Computed values

At the r2SCAN+rVV10 on rev-vdW-DF2 geometries level, an ordered monolayer of the thiol C11H24S (R-SH → RS* + H*, R = undecyl, H* on a surface anion) on bare ZnO(10-10) in the wurtzite structure (surface density 3.98 molecules per nm², 2 in each cell) (remark: not checked against measurements) shows a reaction energy per molecule (from the uncoated surface and the gas, negative if favourable) of -2.84 eV.

At the HISS level, a Si vacancy near the interface of nitrided SiO2 on Si0.75Ge0.25(110) strained to Si (8.5 Å deep in Si0.75Ge0.25 from interface 1, site coordinated by 3 Ge and 1 Si) (remark: one site in one model; shallow levels aren't counted) shows a stable charge with the Fermi level at the VBM of Si0.75Ge0.25 of 1 e and a stable charge with the Fermi level at the CBM of Si0.75Ge0.25 of -2 e.

At the RPBE on r2SCAN+rVV10 geometries level, tetragonal (P4mm) PbZr0.5Ti0.5O3(001) sandwiched between short-circuited Cu(001) electrodes (16 cation planes thick, ending in (Zr,Ti)O2 below and PbO above, ordered alloy, fcc Cu strained to fit the film, single domain, polarized away from the top interface) (remark: the same calculation in HSE06 missed its lab check; an interface reacted; a band edge may be pinned at the Fermi level) shows an electron barrier (interface that the polarization points away from) of 0.86 eV, an electron barrier (interface that the polarization points toward) of 0.22 eV, a hole barrier (interface that the polarization points away from) of 1.63 eV and a hole barrier (interface that the polarization points toward) of 2.27 eV.

According to r2SCAN on r2SCAN+rVV10 geometries, a Zn atom (in C2H5Zn; bonded to C, and to 3 Pt of the surface) of the adsorbed product of the step ZnEt2 → ZnEt* + Et* on bare Pt(111) (coverage 0.94 per nm²) (remark: the program warned about the relaxation's electronic state; the product may have lower forms) has a Bader charge of Zn (ground state) of 0.69 e, a Bader charge of Zn (with the core hole, counting its charge) of 1.12 e and an adsorbate's gain of Bader electrons with the core hole (which overstates the charge transfer) of 0.63.